DFT results

We ran GGA-PBEsol on Au2In in P63/mmc and found that its calculated band gap is 0.00 eV.
We ran PBEsol+DMFT on NdCuO3 in Pm-3m and found that its largest lasting moment of a d shell in the paramagnet is 0.096 μB, its largest instantaneous moment of a d shell is 0.945 μB and its mass enhancement of the quasiparticles is 1.292.
When AuCs in Pm$\bar{3}$m, No. 221 (at 4 GPa) is calculated with WC, the calculated smallest direct gap is 0.805 eV.
We ran HSE06+D3 on SnTeS$_{4}$ in P2/m, No. 10 (+3% shear strain between [100] and [010]) and found that its calculated band gap is 1.33 eV.
When TiCrMo$_{2}$N$_{4}$ in P$\bar{3}$m1, No. 164 is calculated with r²SCAN, the density of states within about 0.2 eV of the Fermi level is 0.431 states/eV per atom, the shear modulus (Hill average) is 220.0 GPa, the Young's modulus (Hill average) is 544.0 GPa, the elastic constant C11 is 597.5 GPa, the elastic constant C12 is 195.5 GPa and the elastic constant C13 is 192.1 GPa.
We ran SCAN on Mg2HgMnTe4 in P3m1 (remark: not the ground state) and found that its formation energy is -0.64 eV/atom.
We ran r2SCAN+rVV10 on Ti2ZrSe5Te in P3m1 and found that its density is 5.397 g/cm³, its mean distance to the nearest neighbour is 2.624 Å, its lattice constant a is 3.676 Å, its lattice constant c is 18.65 Å and its mean distance from the Ti site to its 6 nearest neighbours is 2.623 Å.
We ran r²SCAN on USeAs in P4/nmm, No. 129 and found that its density of states within about 0.2 eV of the Fermi level is 0.706 states/eV per atom, its spin polarisation near the Fermi level is 81.47 % and its largest spin moment on one atom is 2.419 μB. When it is measured, the ordered moment is 1.5 μB (ZrSiS type, for U).